1. zircon-type YAsO4 (space group I41/amd), O_{i} defect: r2SCAN with HSE06 band edges unpaired electrons (charge +2) 0.00, unpaired electrons (charge +1) 1, unpaired electrons (charge 0) 0.00, unpaired electrons (charge -1) 1, unpaired electrons (charge -2) 0.00
2. 1T-HfS2 (space group P-3m1), Va_{S} defect: r2SCAN+rVV10 with HSE06 band edges (remark: further charges may be stable) unpaired electrons (charge +2) 0.00, unpaired electrons (charge +1) 1
3. low-pressure Mg3BN3, Va_{Mg} defect, 4f site at (1/3, 2/3, 0.12): r2SCAN with HSE06 band edges unpaired electrons (charge 0) 0.00, unpaired electrons (charge -1) 1, unpaired electrons (charge -2) 0.00
4. cristobalite-type BAsO4 (space group I-4), Fe_{As} defect: r2SCAN with HSE06 band edges (remark: further charges may be stable) unpaired electrons (charge +2) 1, unpaired electrons (charge +1) 2, unpaired electrons (charge -1) 4, unpaired electrons (charge -2) 5, unpaired electrons (charge -4) 5
5. chalcopyrite CdSiAs2, Va_{Cd} defect: r2SCAN with HSE06 band edges (remark: further charges may be stable) unpaired electrons (charge -1) 1, unpaired electrons (charge -2) 0.00
6. triclinic Bi1 O11 Sr2 V3 (space group P-1), F_{O} defect, Wyckoff position 2i (0.08, 0.26, 0.97): r2SCAN with HSE06 band edges unpaired electrons (charge +1) 0.00, unpaired electrons (charge 0) 1
7. β-GeSe2, H_{i} defect: r2SCAN+rVV10 with HSE06 band edges unpaired electrons (charge +1) 0.00, unpaired electrons (charge 0) 1, unpaired electrons (charge -1) 0.00
8. triclinic Nb3 O24 Sc11 (space group P1), W_{Nb} defect, 1a site at (0.51, 0.32, 0.65): r2SCAN with HSE06 band edges (remark: further charges may be stable) unpaired electrons (charge +1) 0.00, unpaired electrons (charge 0) 1
9. CaSeO4 (space group I41/a), Mg on Ca's site: r2SCAN with HSE06 band edges (remark: further charges may be stable) unpaired electrons (charge +2) 0.00, unpaired electrons (charge +1) 1, unpaired electrons (charge 0) 0.00
10. rhombohedral Al1 Ga1 Se6 Zn3 (space group R3), Ga_{Al} defect: r2SCAN with HSE06 band edges unpaired electrons (charge +1) 1, unpaired electrons (charge 0) 0.00
11. tetragonal Be1 Mg1 P4 Sn2 (space group I-4), Mg_{Sn} defect, Wyck. 2d, x/a = 0, y/b = 0.5, z/c = 0.75: r2SCAN with HSE06 band edges (remark: further charges may be stable) unpaired electrons (charge -1) 1, unpaired electrons (charge -2) 0.00
12. breyite (CaSiO3) (space group P-1), Si_{i} defect: r2SCAN with HSE06 band edges unpaired electrons (charge +4) 0.00, unpaired electrons (charge +2) 0.00, unpaired electrons (charge 0) 0.00, unpaired electrons (charge -1) 1, unpaired electrons (charge -2) 0.00
13. rhombohedral Ba1 F6 Ge1 (space group R-3m), K_{Ba} defect: r2SCAN with HSE06 band edges (remark: further charges may be stable) unpaired electrons (charge 0) 1, unpaired electrons (charge -1) 0.00
14. monoclinic O5 Si1 Sr1 Ti1 (space group C2/c), Va_{Si} defect: r2SCAN with HSE06 band edges unpaired electrons (charge +4) 2, unpaired electrons (charge +3) 1, unpaired electrons (charge +2) 0.00, unpaired electrons (charge +1) 1, unpaired electrons (charge -2) 0.00, unpaired electrons (charge -4) 0.00
15. monoclinic ordered ZnSiAs0.5P1.5 (space group C2), Va_{Si} defect: r2SCAN with HSE06 band edges (remark: further charges may be stable) unpaired electrons (charge +2) 0.00, unpaired electrons (charge +1) 1, unpaired electrons (charge 0) 0.00, unpaired electrons (charge -3) 1
16. Mg3HgSe4 (space group Pmn21), Hg on Mg's site, site 2a at 0 0.17 0: r2SCAN+rVV10 with HSE06 band edges unpaired electrons (charge +1) 1, unpaired electrons (charge 0) 0.00